DFT results

formula	symmetry	case	theory	remark	result
LaZrTe3 (110) surface	C2/m, #12	7.8 Å thick film	LDA	-	density of states N(E) averaged over approximately E_F ± 0.2 eV 0.583 states/eV per atom
Mn4GaAl5	C2/m, #12	-	GGA-PBEsol	-	density of states N(E) averaged over approximately E_F ± 0.2 eV 0.575 states/eV per atom; degree of spin polarisation around E_F -14.15 %; G_H 72.39 GPa; Young's modulus (Voigt–Reuss–Hill average) 180.1 GPa; largest on-site spin moment 2.273 μB; polycrystalline Poisson's ratio ν (Hill average) 0.244
NiAlP	F-43m, #216	-	HSE06	-	density of states N(E) averaged over approximately E_F ± 0.2 eV 0.110 states/eV per atom
Ti3W2Zn (110) surface	P4/mmm, #123	4.5 Å thick film	HSE06	-	density of states N(E) averaged over approximately E_F ± 0.2 eV 0.944 states/eV per atom
ScZr2Bi (001) surface	Cmcm, #63	4.3 Å thick film	r²SCAN	-	density of states N(E) averaged over approximately E_F ± 0.2 eV 1.200 states/eV per atom
Ru5Rh	R32	(10-10) surface, 6.7 Å film	vdW-DF-C09	-	density of states N(E) averaged over approximately E_F ± 0.2 eV 1.374 states/eV per atom
SrMgAg (100) surface	Pnma, #62	7.7 Å thick film	HSEsol	doubtful	density of states N(E) averaged over approximately E_F ± 0.2 eV 0.444 states/eV per atom
Pt4NiAg (110) surface	P4/mmm, #123	3.9 Å thick film	GGA-PBEsol	-	density of states N(E) averaged over approximately E_F ± 0.2 eV 1.560 states/eV per atom; degree of spin polarisation around E_F -16.80 %; largest on-site spin moment 0.716 μB
PdNi4S8	F-43m	(001) surface, 9.4 Å film	HSE06	-	density of states N(E) averaged over approximately E_F ± 0.2 eV 0.390 states/eV per atom
TiTa4Mo5 (110) surface	P4/mmm, #123	4.5 Å thick film	r²SCAN	doubtful	density of states N(E) averaged over approximately E_F ± 0.2 eV 1.381 states/eV per atom
ScGeO	-	(100) surface slab, thickness ≈ 7 Å, indices referred to the ordered cell, Bi substituted for the outermost Sc	GGA-PBEsol	-	density of states N(E) averaged over approximately E_F ± 0.2 eV 0.257 states/eV per atom
Fe2TlS2 (100) surface	I4/mmm, #139	3.6 Å thick film	HSE06	doubtful	density of states N(E) averaged over approximately E_F ± 0.2 eV 0.398 states/eV per atom
TaW3Mo4	Immm	(010) surface, 11.2 Å film	HISS	-	density of states N(E) averaged over approximately E_F ± 0.2 eV 0.475 states/eV per atom
CoPdAu2Sn4 (010) surface	C2/m, #12	8.3 Å thick film	WC	-	density of states N(E) averaged over approximately E_F ± 0.2 eV 0.696 states/eV per atom
TiNbRu2	P4/mmm	-	GAM	-	density of states N(E) averaged over approximately E_F ± 0.2 eV 0.834 states/eV per atom
V2MoSi	Ama2	(110) surface, 7.7 Å film	GGA-PBEsol	-	density of states N(E) averaged over approximately E_F ± 0.2 eV 0.942 states/eV per atom
BaIr2In5 (010) surface	Immm, #71	11.8 Å thick film	LDA	-	density of states N(E) averaged over approximately E_F ± 0.2 eV 0.570 states/eV per atom
Hf4CN3 (110) surface	P4/mmm, #123	9.1 Å thick film	GGA-PBEsol	-	density of states N(E) averaged over approximately E_F ± 0.2 eV 0.308 states/eV per atom
WCo3	-	(100) surface slab, film thickness ca. 8 Å, {0001} surface in the underlying hexagonal setting, Ir substitution at the outermost Co positions	GGA-PBEsol	-	density of states N(E) averaged over approximately E_F ± 0.2 eV 0.859 states/eV per atom; degree of spin polarisation around E_F 0.70 %; largest on-site spin moment 0.822 μB
Au8Zn2Sn	C2/m	(001) surface, 12.8 Å film	optB88-vdW	doubtful	density of states N(E) averaged over approximately E_F ± 0.2 eV 0.264 states/eV per atom
AuCuZn2	Pmmn, #59	-	GGA-PBEsol	-	density of states N(E) averaged over approximately E_F ± 0.2 eV 0.280 states/eV per atom
Sc6Sn2O	Fm-3m	(111) surface, 5.1 Å film	LDA	-	density of states N(E) averaged over approximately E_F ± 0.2 eV 1.441 states/eV per atom
La2Pd6P (0001) surface	R-3m, #166	17.0 Å thick film	GGA-PBEsol	-	density of states N(E) averaged over approximately E_F ± 0.2 eV 0.535 states/eV per atom
RhPt2Al4	R-3m, #166	-	optB88-vdW	-	density of states N(E) averaged over approximately E_F ± 0.2 eV 0.140 states/eV per atom
Ba2PtCu (11-20) surface	R3m, #160	8.9 Å thick film	GGA-PBEsol	-	density of states N(E) averaged over approximately E_F ± 0.2 eV 0.821 states/eV per atom
Zr6PdTe2	P-62m	-	GGA-PBEsol	-	density of states N(E) averaged over approximately E_F ± 0.2 eV 0.581 states/eV per atom; G_H 58.43 GPa; Young's modulus (Voigt–Reuss–Hill average) 151.8 GPa; single-crystal elastic constant C11 206.5 GPa; single-crystal elastic constant C12 90.55 GPa; single-crystal elastic constant C13 91.00 GPa
Sc2NiIn2Sn4	Cmmm	(110) surface, 12.4 Å film	SG4	-	density of states N(E) averaged over approximately E_F ± 0.2 eV 0.507 states/eV per atom
CaNiAsN	P4/nmm, #129	-	GGA-PBEsol	-	density of states N(E) averaged over approximately E_F ± 0.2 eV 0.429 states/eV per atom; G_H 51.51 GPa; Young's modulus (Voigt–Reuss–Hill average) 133.9 GPa; single-crystal elastic constant C11 156.4 GPa; single-crystal elastic constant C12 71.84 GPa; single-crystal elastic constant C13 84.39 GPa
Ga2Sn2Bi	P4/mbm, #127	-	MS1	-	density of states N(E) averaged over approximately E_F ± 0.2 eV 0.462 states/eV per atom
TaRh	-	(001) surface slab, film thickness ca. 11 Å, {0001} surface in the underlying hexagonal setting, Co substitution at the outermost Rh positions	GGA-PBEsol	-	density of states N(E) averaged over approximately E_F ± 0.2 eV 1.071 states/eV per atom
RuCuZn2	Fm-3m	(110) surface, 8.3 Å film	r²SCAN	doubtful: the average over energy may be far from the value at the Fermi level itself, and can even change the other way	density of states N(E) averaged over approximately E_F ± 0.2 eV 0.474 states/eV per atom
VWSn	I4/mmm	(101) surface, 12.5 Å film	HISS	-	density of states N(E) averaged over approximately E_F ± 0.2 eV 0.496 states/eV per atom